one-shot HSE06 on r²SCAN+rVV10 orbitals and geometries gives an isolated slab with 5 metal-atom layers built from bulk ferroelectric Pca21 HfO<sub>2</sub> in the (010) orientation (polar axis [001], no adsorbates) (remark: not checked against measurements) a bulk energy difference ΔE, parent phase minus monoclinic (P21/c) phase of 71.9 meV per cation.

LDA on r²SCAN+rVV10 geometries gives a free-standing (100) slab of tetragonal (P42/nmc) ZrO<sub>2</sub> with 8 cation layers (indexed using lattice constants 3.6 × 3.6 × 5.2 Å, O-to-N exchange, 1 × (3 O out, 2 N in) per face per lateral cell of 37 Å²) (remark: not checked against measurements) a bulk energy difference ΔE, parent phase minus monoclinic (P21/c) phase of 54.7 meV per cation.

r²SCAN+rVV10 gives an isolated slab with 6 metal-atom layers built from bulk ferroelectric Pca21 Hf<sub>0.5</sub>Zr<sub>0.5</sub>O<sub>2</sub> in the (001) orientation (c-axis polarization, Hf and Zr occupying alternate planes, 1×2 lateral cell, adsorbed F⁻ on the positive face and F on O sites on the negative face, each at a coverage of 3 per 53 Å²) (remark: not checked against measurements) a bulk energy difference ΔE, parent phase minus monoclinic (P21/c) phase of 39.3 meV per cation.